DFT results

With r2SCAN + SOC, we obtain for hole-type charge carriers in silver metagermanate (P212121, no. 19) (remark: The undoped crystal's own electrons and holes change the coefficient by 10 μV/K or more up to 10¹⁹ per cm³ at 600 K and up to 10²⁰ at 900 K, and the second set's often at heavier doping and lower temperature too. Those values, of which some even have their sign reversed, hang on the gap, and on giving electrons and holes the same relaxation time. r2SCAN usually makes a gap too narrow. HSE06 gives these bands a gap of 1.29 eV) a S (900 K, doping 1e+18 cm⁻³) of -241 μV K⁻¹, a S (900 K, doping 1e+19 cm⁻³) of -213 μV K⁻¹, a S (900 K, doping 1e+20 cm⁻³) of 202 μV K⁻¹ and a S (900 K, doping 1e+21 cm⁻³) of 185 μV K⁻¹.
Calculations on hole-type charge carriers in CaInBr3 (Cmcm, no. 63) with HSE06 + SOC yield a S (900 K, doping 1e+18 cm⁻³) of 706 μV K⁻¹, a S (900 K, doping 1e+19 cm⁻³) of 508 μV K⁻¹, a S (900 K, doping 1e+20 cm⁻³) of 313 μV K⁻¹ and a S (900 K, doping 1e+21 cm⁻³) of 137 μV K⁻¹.
Calculations on CB electrons in KLi2As (Pmmn, no. 59) with r2SCAN + SOC yield a S (900 K, doping 1e+18 cm⁻³) of -481 μV K⁻¹, a S (900 K, doping 1e+19 cm⁻³) of -287 μV K⁻¹ and a S (900 K, doping 1e+20 cm⁻³) of -122 μV K⁻¹.
With HSE06 + SOC, we obtain for CB electrons in BaAl2Te4 (Cccm, no. 66) a S (900 K, doping 1e+18 cm⁻³) of -492 μV K⁻¹, a S (900 K, doping 1e+19 cm⁻³) of -297 μV K⁻¹ and a S (900 K, doping 1e+20 cm⁻³) of -127 μV K⁻¹.
With r2SCAN + SOC, we obtain for CB electrons in 2H-gallium(II) sulfide a S (900 K, doping 1e+18 cm⁻³) of -698 μV K⁻¹, a S (900 K, doping 1e+19 cm⁻³) of -500 μV K⁻¹, a S (900 K, doping 1e+20 cm⁻³) of -304 μV K⁻¹ and a S (900 K, doping 1e+21 cm⁻³) of -133 μV K⁻¹.
With DFT-HSE06, we obtain for electrons in BaSmCuS3 (Cmcm) a S (900 K, doping 1e+18 cm⁻³) of -568 μV K⁻¹, a S (900 K, doping 1e+19 cm⁻³) of -370 μV K⁻¹ and a S (900 K, doping 1e+20 cm⁻³) of -184 μV K⁻¹.
With HSE06 + SOC, we obtain for hole-type charge carriers in Mg3Te2Se (Cc, no. 9) a S (900 K, doping 1e+18 cm⁻³) of 718 μV K⁻¹, a S (900 K, doping 1e+19 cm⁻³) of 520 μV K⁻¹, a S (900 K, doping 1e+20 cm⁻³) of 324 μV K⁻¹ and a S (900 K, doping 1e+21 cm⁻³) of 138 μV K⁻¹.
With r2SCAN + SOC, we obtain for CB electrons in Ag2AlF5 (Immm, no. 71) a S (900 K, doping 1e+18 cm⁻³) of -567 μV K⁻¹, a S (900 K, doping 1e+19 cm⁻³) of -370 μV K⁻¹ and a S (900 K, doping 1e+20 cm⁻³) of -183 μV K⁻¹.
With DFT-HSE06, we obtain for hole-type charge carriers in dysprosium oxysulfide (P-3m1, no. 164) a S (900 K, doping 1e+18 cm⁻³) of 727 μV K⁻¹, a S (900 K, doping 1e+19 cm⁻³) of 529 μV K⁻¹, a S (900 K, doping 1e+20 cm⁻³) of 331 μV K⁻¹ and a S (900 K, doping 1e+21 cm⁻³) of 139 μV K⁻¹.
With r2SCAN + SOC, we obtain for hole-type charge carriers in SrZnOSe (P63mc, no. 186) a S (900 K, doping 1e+18 cm⁻³) of 668 μV K⁻¹, a S (900 K, doping 1e+19 cm⁻³) of 471 μV K⁻¹, a S (900 K, doping 1e+20 cm⁻³) of 283 μV K⁻¹ and a S (900 K, doping 1e+21 cm⁻³) of 130 μV K⁻¹.
Calculations on CB electrons in BWO (P42/mnm, no. 136) with r2SCAN + SOC yield a S (900 K, doping 1e+18 cm⁻³) of -642 μV K⁻¹, a S (900 K, doping 1e+19 cm⁻³) of -445 μV K⁻¹, a S (900 K, doping 1e+20 cm⁻³) of -254 μV K⁻¹ and a S (900 K, doping 1e+21 cm⁻³) of -105 μV K⁻¹.
With r2SCAN + SOC, we obtain for CB electrons in Ag2BeSiTe4 (I-4, no. 82) a S (900 K, doping 1e+18 cm⁻³) of -600 μV K⁻¹, a S (900 K, doping 1e+19 cm⁻³) of -410 μV K⁻¹, a S (900 K, doping 1e+20 cm⁻³) of -227 μV K⁻¹ and a S (900 K, doping 1e+21 cm⁻³) of -97 μV K⁻¹.
Calculations on hole-type charge carriers in Bi2TeO6 (Cmce, no. 64) with r2SCAN + SOC yield a S (900 K, doping 1e+18 cm⁻³) of 809 μV K⁻¹, a S (900 K, doping 1e+19 cm⁻³) of 611 μV K⁻¹, a S (900 K, doping 1e+20 cm⁻³) of 412 μV K⁻¹ and a S (900 K, doping 1e+21 cm⁻³) of 216 μV K⁻¹.
With HSE06 + SOC, we obtain for CB electrons in SrZrN2 (R-3m, no. 166) a S (900 K, doping 1e+18 cm⁻³) of -606 μV K⁻¹, a S (900 K, doping 1e+19 cm⁻³) of -412 μV K⁻¹, a S (900 K, doping 1e+20 cm⁻³) of -221 μV K⁻¹ and a S (900 K, doping 1e+21 cm⁻³) of -76 μV K⁻¹.
With HSE06 + SOC, we obtain for holes in HgSnSe (P3m1) a S (900 K, doping 1e+18 cm⁻³) of -34 μV K⁻¹, a S (900 K, doping 1e+19 cm⁻³) of -33 μV K⁻¹, a S (900 K, doping 1e+20 cm⁻³) of -20 μV K⁻¹ and a S (900 K, doping 1e+21 cm⁻³) of 53 μV K⁻¹.
With HSE06 + SOC, we obtain for CB electrons in K2ZrGe2O7 (C2/c, no. 15) a S (900 K, doping 1e+18 cm⁻³) of -550 μV K⁻¹, a S (900 K, doping 1e+19 cm⁻³) of -354 μV K⁻¹, a S (900 K, doping 1e+20 cm⁻³) of -173 μV K⁻¹ and a S (900 K, doping 1e+21 cm⁻³) of -71 μV K⁻¹.
Calculations on hole-type charge carriers in barium thiocyanate (C2/c, no. 15) with r2SCAN + SOC (remark: The holes are so heavy that they may hop rather than move in bands, which the calculation assumes) yield a S (900 K, doping 1e+18 cm⁻³) of 862 μV K⁻¹, a S (900 K, doping 1e+19 cm⁻³) of 664 μV K⁻¹, a S (900 K, doping 1e+20 cm⁻³) of 465 μV K⁻¹ and a S (900 K, doping 1e+21 cm⁻³) of 269 μV K⁻¹.
With r2SCAN + SOC, we obtain for holes in Al4SiO8 (C2/m) (remark: The holes are so heavy that they may hop rather than move in bands, which the calculation assumes) a S (900 K, doping 1e+18 cm⁻³) of 806 μV K⁻¹, a S (900 K, doping 1e+19 cm⁻³) of 607 μV K⁻¹, a S (900 K, doping 1e+20 cm⁻³) of 409 μV K⁻¹ and a S (900 K, doping 1e+21 cm⁻³) of 211 μV K⁻¹.
Calculations on hole-type charge carriers in rhombohedral tricalcium silicate (R3m, no. 160) with r2SCAN + SOC yield a S (900 K, doping 1e+18 cm⁻³) of 804 μV K⁻¹, a S (900 K, doping 1e+19 cm⁻³) of 606 μV K⁻¹, a S (900 K, doping 1e+20 cm⁻³) of 408 μV K⁻¹ and a S (900 K, doping 1e+21 cm⁻³) of 214 μV K⁻¹.
With r2SCAN + SOC, we obtain for CB electrons in Tl4O3 (P21/m, no. 11) (remark: The undoped crystal's own electrons and holes change the coefficient by 10 μV/K or more up to 10¹⁸ per cm³ at 900 K, and the second set's often at heavier doping and lower temperature too. Those values hang on the gap, and on giving electrons and holes the same relaxation time. r2SCAN usually makes a gap too narrow. HSE06 gives these bands a gap of 1.19 eV) a S (900 K, doping 1e+18 cm⁻³) of -500 μV K⁻¹, a S (900 K, doping 1e+19 cm⁻³) of -357 μV K⁻¹, a S (900 K, doping 1e+20 cm⁻³) of -181 μV K⁻¹ and a S (900 K, doping 1e+21 cm⁻³) of -66 μV K⁻¹.
With r2SCAN + SOC, we obtain for CB electrons in MgAgAs-type LuNiSb (remark: The undoped crystal's own electrons and holes change the coefficient by 10 μV/K or more up to 10¹⁸ per cm³ at 300 K, up to 10¹⁹ at 600 K and up to 10²⁰ at 900 K, and the second set's often at heavier doping and lower temperature too. Those values, of which some even have their sign reversed, hang on the gap, and on giving electrons and holes the same relaxation time. HSE06 gives these bands a gap of 0.31 eV) a S (900 K, doping 1e+18 cm⁻³) of 30 μV K⁻¹, a S (900 K, doping 1e+19 cm⁻³) of -11 μV K⁻¹, a S (900 K, doping 1e+20 cm⁻³) of -237 μV K⁻¹ and a S (900 K, doping 1e+21 cm⁻³) of -143 μV K⁻¹.
Calculations on holes in In2(CN2)3 (R-3c) with HSE06 + SOC yield a S (900 K, doping 1e+18 cm⁻³) of 812 μV K⁻¹, a S (900 K, doping 1e+19 cm⁻³) of 614 μV K⁻¹, a S (900 K, doping 1e+20 cm⁻³) of 415 μV K⁻¹ and a S (900 K, doping 1e+21 cm⁻³) of 218 μV K⁻¹.
With r2SCAN + SOC, we obtain for hole-type charge carriers in ZrGeTe4 (Cmc21, no. 36) (remark: The undoped crystal's own electrons and holes change the coefficient by 10 μV/K or more up to 10¹⁹ per cm³ at 600 K and up to 10¹⁹ at 900 K, and the second set's often at heavier doping and lower temperature too. Those values, of which some even have their sign reversed, hang on the gap, and on giving electrons and holes the same relaxation time. r2SCAN usually makes a gap too narrow. HSE06 gives these bands a gap of 0.62 eV) a S (900 K, doping 1e+18 cm⁻³) of -7 μV K⁻¹, a S (900 K, doping 1e+19 cm⁻³) of 150 μV K⁻¹, a S (900 K, doping 1e+20 cm⁻³) of 225 μV K⁻¹ and a S (900 K, doping 1e+21 cm⁻³) of 91 μV K⁻¹.
Calculations on hole-type charge carriers in barium yttrium tantalate (Fm-3m, no. 225) with r2SCAN + SOC yield a S (900 K, doping 1e+18 cm⁻³) of 856 μV K⁻¹, a S (900 K, doping 1e+19 cm⁻³) of 658 μV K⁻¹, a S (900 K, doping 1e+20 cm⁻³) of 459 μV K⁻¹ and a S (900 K, doping 1e+21 cm⁻³) of 261 μV K⁻¹.
Calculations on hole-type charge carriers in ordered BeSn0.5Ge0.5P2 (I-4, no. 82) with r2SCAN + SOC yield a S (900 K, doping 1e+18 cm⁻³) of 647 μV K⁻¹, a S (900 K, doping 1e+19 cm⁻³) of 457 μV K⁻¹, a S (900 K, doping 1e+20 cm⁻³) of 267 μV K⁻¹ and a S (900 K, doping 1e+21 cm⁻³) of 112 μV K⁻¹.
Calculations on holes in Ba8ZrTi7O24 (I4mm) with r2SCAN + SOC yield a S (900 K, doping 1e+18 cm⁻³) of 757 μV K⁻¹, a S (900 K, doping 1e+19 cm⁻³) of 558 μV K⁻¹, a S (900 K, doping 1e+20 cm⁻³) of 360 μV K⁻¹ and a S (900 K, doping 1e+21 cm⁻³) of 166 μV K⁻¹.
With HSE06 + SOC, we obtain for electrons in Ba2CaSnTe4 (P2/m) a S (900 K, doping 1e+18 cm⁻³) of -646 μV K⁻¹, a S (900 K, doping 1e+19 cm⁻³) of -449 μV K⁻¹, a S (900 K, doping 1e+20 cm⁻³) of -257 μV K⁻¹ and a S (900 K, doping 1e+21 cm⁻³) of -101 μV K⁻¹.
With HSE06 + SOC, we obtain for hole-type charge carriers in molybdenum disulphide (P63/mmc, no. 194) a S (900 K, doping 1e+18 cm⁻³) of 630 μV K⁻¹, a S (900 K, doping 1e+19 cm⁻³) of 432 μV K⁻¹, a S (900 K, doping 1e+20 cm⁻³) of 243 μV K⁻¹ and a S (900 K, doping 1e+21 cm⁻³) of 124 μV K⁻¹.
Calculations on CB electrons in MgCd2Te3 (Cc, no. 9) with HSE06 + SOC yield a S (900 K, doping 1e+18 cm⁻³) of -387 μV K⁻¹, a S (900 K, doping 1e+19 cm⁻³) of -200 μV K⁻¹ and a S (900 K, doping 1e+20 cm⁻³) of -71 μV K⁻¹.
With r2SCAN + SOC, we obtain for hole-type charge carriers in Hf2ZrNi4Bi2Sb2 (I-42m, no. 121) (remark: The undoped crystal's own electrons and holes change the coefficient by 10 μV/K or more up to 10¹⁸ per cm³ at 600 K and up to 10¹⁹ at 900 K, and the second set's often at heavier doping and lower temperature too. Those values, of which some even have their sign reversed, hang on the gap, and on giving electrons and holes the same relaxation time. HSE06 gives these bands a gap of 0.61 eV) a S (900 K, doping 1e+18 cm⁻³) of -18 μV K⁻¹, a S (900 K, doping 1e+19 cm⁻³) of 230 μV K⁻¹, a S (900 K, doping 1e+20 cm⁻³) of 282 μV K⁻¹ and a S (900 K, doping 1e+21 cm⁻³) of 128 μV K⁻¹.
With r2SCAN + SOC, we obtain for CB electrons in SrPdPt2O6 (Cmmm, no. 65) (remark: The undoped crystal's own electrons and holes change the coefficient by 10 μV/K or more up to 10¹⁸ per cm³ at 300 K, up to 10²⁰ at 600 K and up to 10²⁰ at 900 K, and the second set's often at heavier doping and lower temperature too. Those values, of which some even have their sign reversed, hang on the gap, and on giving electrons and holes the same relaxation time. r2SCAN usually makes a gap too narrow. HSE06 gives these bands a gap of 1.67 eV) a S (900 K, doping 1e+18 cm⁻³) of 12 μV K⁻¹, a S (900 K, doping 1e+19 cm⁻³) of -11 μV K⁻¹, a S (900 K, doping 1e+20 cm⁻³) of -176 μV K⁻¹ and a S (900 K, doping 1e+21 cm⁻³) of -165 μV K⁻¹.
Calculations on CB electrons in YRhTe (F-43m, no. 216) with HSE06 + SOC yield a S (900 K, doping 1e+18 cm⁻³) of -526 μV K⁻¹, a S (900 K, doping 1e+19 cm⁻³) of -445 μV K⁻¹, a S (900 K, doping 1e+20 cm⁻³) of -271 μV K⁻¹ and a S (900 K, doping 1e+21 cm⁻³) of -117 μV K⁻¹.